Within PBEsol, Ti8C5 (R-3m) is found to have a crystallographic density D_x of 4.69 g/cm^3, an energy above the lowest-energy combination of other phases of 19 meV atom⁻¹ and a density of states at the Fermi energy of 0.32 per eV per atom.

Within r2SCAN, ZnGeTeO₆ (P4₂nm) is found to have a crystallographic density D_x of 6.41 g/cm^3, an energy above the lowest-energy combination of other phases of 10 meV atom⁻¹ and a cohesive energy per atom of 4.17 eV per atom.

Ti₂GeN (P6₃/mmc) was studied in r2SCAN, where its crystallographic density D_x equals 5.94 g/cm^3, its cohesive energy per atom equals 5.81 eV per atom and its density of states at the Fermi energy equals 0.497 per eV per atom.

Within r²SCAN+rVV10, SrCu₂O₄ (I4₁/a) is found to have a crystallographic density D_x of 5.59 g/cm^3, an energy above the lowest-energy combination of other phases of -98 meV atom⁻¹ and a cohesive energy per atom of 4.60 eV per atom.

Within r2SCAN, ordered Ga₀.₂Al₀.₈Sb (Imm2) is found to have a crystallographic density D_x of 4.45 g/cm^3, an energy above the lowest-energy combination of other phases of 2 meV atom⁻¹ and a cohesive energy per atom of 3.25 eV per atom.

Within r2SCAN, WBe₈Sn₃Si₄As₁₆ (I4̄) is found to have a crystallographic density D_x of 4.89 g/cm^3, an energy above the lowest-energy combination of other phases of 87 meV atom⁻¹ and a cohesive energy per atom of 3.69 eV per atom.

Experiment gives Eu2SiS4 (P21/m) a density of 4.561 g/cm³ (monoclinic, single crystal, calculated from X-ray cell). Within r2SCAN, Eu2SiS4 (P21/m) is found to have a crystallographic density D_x of 4.61 g/cm^3, an energy above the lowest-energy combination of other phases of -39 meV atom⁻¹ and a cohesive energy per atom of 4.75 eV per atom.

Within r²SCAN+rVV10, Ge₄SiSe₆ (Cc) is found to have a crystallographic density D_x of 4.37 g/cm^3, an energy above the lowest-energy combination of other phases of 131 meV atom⁻¹ and a cohesive energy per atom of 3.56 eV per atom.

Sr2Pt7AlAs3 (I-4m2) was studied in r2SCAN, where its crystallographic density D_x equals 12.32 g/cm^3, its energy above the lowest-energy combination of other phases equals 27 meV atom⁻¹, its cohesive energy per atom equals 5.12 eV per atom and its density of states at the Fermi energy equals 0.33 per eV per atom.

CuGaOS (P4/nmm) was studied in r2SCAN, where its crystallographic density D_x equals 4.96 g/cm^3, its energy above the lowest-energy combination of other phases equals 134 meV atom⁻¹ and its cohesive energy per atom equals 4.16 eV per atom.

NaSr2Pd (C2/m) was studied in r2SCAN, where its crystallographic density D_x equals 3.39 g/cm^3, its energy above the lowest-energy combination of other phases equals 19 meV atom⁻¹, its cohesive energy per atom equals 2.52 eV per atom and its density of states at the Fermi energy equals 0.58 per eV per atom.

Within r2SCAN, CaCu5-type LaCu₅ is found to have a crystallographic density D_x of 8.13 g/cm^3, a cohesive energy per atom of 4.04 eV per atom and a density of states at the Fermi energy of 0.625 per eV per atom.

Cs₂SiAs₂ (Ibam) was studied in r²SCAN+rVV10, where its crystallographic density D_x equals 4.21 g/cm^3, its energy above the lowest-energy combination of other phases equals -95 meV atom⁻¹ and its cohesive energy per atom equals 3.12 eV per atom.

Within r²SCAN+rVV10, In₅Bi₂Te (I4/mcm) is found to have a crystallographic density D_x of 8.16 g/cm^3, an energy above the lowest-energy combination of other phases of 79 meV atom⁻¹, a cohesive energy per atom of 2.64 eV per atom and a density of states at the Fermi energy of 0.48 per eV per atom.

Al₄GeC₄ (P6₃mc) was studied in r²SCAN+rVV10, where its crystallographic density D_x equals 3.66 g/cm^3, its energy above the lowest-energy combination of other phases equals 114 meV atom⁻¹ and its cohesive energy per atom equals 5.61 eV per atom.

Experimentally, HfS2 (P-3m1) has a density of 6.03 g/cm³. 1T-HfS₂ (P3̄m1) was studied in optB86b-vdW, where its crystallographic density D_x equals 6.08 g/cm^3 and its energy above the lowest-energy combination of other phases equals -68 meV atom⁻¹.

Within r2SCAN, Rh₂Be₂Zn (P4/mbm) is found to have a crystallographic density D_x of 8.69 g/cm^3, an energy above the lowest-energy combination of other phases of -3 meV atom⁻¹, a cohesive energy per atom of 4.60 eV per atom and a density of states at the Fermi energy of 0.20 per eV per atom.

Within r2SCAN, In2TeSe (Pm) is found to have a crystallographic density D_x of 5.28 g/cm^3, an energy above the lowest-energy combination of other phases of 9 meV atom⁻¹ and a cohesive energy per atom of 2.97 eV per atom.

Within r2SCAN, UWO₅ (P222₁) is found to have a crystallographic density D_x of 8.41 g/cm^3, an energy above the lowest-energy combination of other phases of 4 meV atom⁻¹ and a cohesive energy per atom of 6.85 eV per atom.

Cu₅Ag₃ (P4/mmm) was studied in r2SCAN, where its crystallographic density D_x equals 9.75 g/cm^3, its energy above the lowest-energy combination of other phases equals 54 meV atom⁻¹, its cohesive energy per atom equals 3.46 eV per atom and its density of states at the Fermi energy equals 0.29 per eV per atom.

Sr₂Au₃Cd₅ (Ibam) was studied in r2SCAN, where its crystallographic density D_x equals 8.74 g/cm^3, its energy above the lowest-energy combination of other phases equals 47 meV atom⁻¹, its cohesive energy per atom equals 2.38 eV per atom and its density of states at the Fermi energy equals 0.43 per eV per atom.

Within r2SCAN, Mn₂Pd₆Cu (P4₂/mnm) is found to have a crystallographic density D_x of 10.33 g/cm^3, an energy above the lowest-energy combination of other phases of 3 meV atom⁻¹, a cohesive energy per atom of 4.22 eV per atom and a density of states at the Fermi energy of 0.32 per eV per atom.

Within r2SCAN, Na₃SmCl₆ (R3) is found to have a crystallographic density D_x of 2.70 g/cm^3 and an energy above the lowest-energy combination of other phases of 12 meV atom⁻¹.

Within r²SCAN+rVV10, Co₃Ga₂Ge₂ (R3̄m) is found to have a crystallographic density D_x of 8.69 g/cm^3, an energy above the lowest-energy combination of other phases of 36 meV atom⁻¹, a cohesive energy per atom of 4.30 eV per atom and a density of states at the Fermi energy of 0.21 per eV per atom.

Ag₈MnGa₇O₁₆ (C2/m) was studied in HSE06, where its crystallographic density D_x equals 7.13 g/cm^3 and its energy above the lowest-energy combination of other phases equals 8 meV atom⁻¹.

InGaAl₂O₆ (C2/c) was studied in r2SCAN, where its crystallographic density D_x equals 4.79 g/cm^3, its energy above the lowest-energy combination of other phases equals 105 meV atom⁻¹ and its cohesive energy per atom equals 5.47 eV per atom.

Within r2SCAN, Cs2SeS (P31m) is found to have a crystallographic density D_x of 3.67 g/cm^3 and a cohesive energy per atom of 2.84 eV per atom.

Within r2SCAN, Pt3Cd (Pm-3m) is found to have a crystallographic density D_x of 18.05 g/cm^3, an energy above the lowest-energy combination of other phases of -8 meV atom⁻¹, a cohesive energy per atom of 4.77 eV per atom and a density of states at the Fermi energy of 0.99 per eV per atom.

Within r²SCAN+rVV10, Zr5Sn3 (P63/mcm) is found to have a crystallographic density D_x of 7.47 g/cm^3, an energy above the lowest-energy combination of other phases of -30 meV atom⁻¹, a cohesive energy per atom of 5.71 eV per atom and a density of states at the Fermi energy of 0.48 per eV per atom.

Within r2SCAN, Y₄Sb₂O (I4/mmm) is found to have a crystallographic density D_x of 5.97 g/cm^3, an energy above the lowest-energy combination of other phases of 122 meV atom⁻¹, a cohesive energy per atom of 5.12 eV per atom and a density of states at the Fermi energy of 0.41 per eV per atom.

Within r2SCAN, RhPt (R-3m) is found to have a crystallographic density D_x of 17.05 g/cm^3, an energy above the lowest-energy combination of other phases of 26 meV atom⁻¹, a cohesive energy per atom of 5.56 eV per atom and a density of states at the Fermi energy of 1.64 per eV per atom.

Sr₇Cu₁₆TiO₂₄ (C2) was studied in r²SCAN+U, where its crystallographic density D_x equals 5.46 g/cm^3 and its energy above the lowest-energy combination of other phases equals 99 meV atom⁻¹.